DFT results

Crystal, Space group, Theory, Remark, Formation energy [eV/atom], expt.
Ti4Ag3Hg, I4/mmm, BEEF-vdW, -, 0.16, -
CoIn4, "Pm-3m, no. 221", r²SCAN, -, 0.08, -
zinc metatitanate, "Cmc2_1, no. 36", r²SCAN, -, -2.60, "ZnTiO3 (R-3): formation enthalpy = -309.1 kcal/mol, or -2.681 eV/atom (298 K)"
ordered ZrSe0.5S0.5, "Imma, no. 74", PET-OMAD-S (machine-learned potential), -, -1.46, -
lithium indium sulfide, "P-3m1, no. 164", SevenNet-0 (machine-learned potential), -, -0.86, -
ScInSnAl, "Pmmm, no. 47", r²SCAN, -, -0.32, -
AgSn2, "I4/mcm, no. 140", LDA, doubtful: it includes the strain energy of another functional's geometry, 0.01, -
B2Al2PSb2As, C2, r²SCAN, -, 0.02, -
Li2NaAuO, "P4/mmm, no. 123", HSE06, -, -1.03, -
ordered HfSi0.75Ge0.25, "Pm, no. 6", PBEsol, -, -0.85, -
Li2Ga2SeTe3, "C2, no. 5", HSE06, -, -0.82, -
BaSrBiTaO6, "Cm, no. 8", HSE06, -, -2.56, -
In5Zn, "Cmmm, no. 65", LDA, doubtful: it includes the strain energy of another functional's geometry, 0.08, -
FrPb2F5, "I4/mmm, no. 139", PBEsol+SOC, doubtful: it includes the strain energy of another functional's geometry, -2.38, -
CaCuAl, "I4/mmm, no. 139", LDA, -, -0.26, -
MnIr2, Cmmm, r²SCAN, -, -0.25, -